Simulation summary

tetragonal Hf2NbPd9 in P4/mmm, Zr substituting for Hf, site fraction 1/4 by r2SCAN meta-GGA -> average DOS within approximately ±0.4 eV of the Fermi level 0.761 states/eV per atom
rhombohedral B7N5P2 in R3m, Si substituting for P (site 2 of 2), 12.5% Si-doped by HSE06 hybrid DFT -> average DOS within approximately ±0.4 eV of the Fermi level 0.041 states/eV per atom
trigonal Pt2ZnGa2 in P-3m1, Ag substituting for Pt, 8.33% Ag-doped by r2SCAN meta-GGA -> average DOS within approximately ±0.4 eV of the Fermi level 0.274 states/eV per atom
tetragonal Pt7Cu5 in P4mm, Ag substituting for Cu (site 3 of 5), 20% Ag-doped by r2SCAN meta-GGA -> average DOS within approximately ±0.4 eV of the Fermi level 0.912 states/eV per atom
trigonal Ni3Cu2Ga in P-3m1, Fe substituting for Cu, site fraction 1/12 by GGA-PBEsol -> average DOS within approximately ±0.4 eV of the Fermi level 0.555 states/eV per atom, spin polarization P close to the Fermi level -10.63 %, net magnetic moment of the simulation cell (spin only) 3.976 Bohr magnetons, maximum local spin moment 2.805 Bohr magnetons
cubic Laves phase LaAl2 in Fd-3m by HSE06 hybrid DFT -> average DOS within approximately ±0.4 eV of the Fermi level 0.469 states/eV per atom
ScHCl in R-3m by rev-vdW-DF2 -> average DOS within approximately ±0.4 eV of the Fermi level 0.257 states/eV per atom
cubic Nb in Im-3m, substitutional Sb, site fraction 1/54 by HSE06 hybrid DFT -> average DOS within approximately ±0.4 eV of the Fermi level 1.067 states/eV per atom
orthorhombic Mg2Zn3Ga4 in Fmmm, In substituting for Ga, site fraction 1/16 by HSE06 hybrid DFT -> average DOS within approximately ±0.4 eV of the Fermi level 0.312 states/eV per atom
tetragonal LaYGa2 in P4/mmm by r2SCAN meta-GGA -> average DOS within approximately ±0.4 eV of the Fermi level 0.503 states/eV per atom
tetragonal MgPt9Al2 in P4/mmm, Cd substituting for Al, site fraction 1/8 by HSE06 hybrid DFT -> average DOS within approximately ±0.4 eV of the Fermi level 0.527 states/eV per atom
trigonal HfZrCS in P-3m1, neutral Hf vacancy defect, 32-site supercell by MS-B86bl -> average DOS within approximately ±0.4 eV of the Fermi level 0.251 states/eV per atom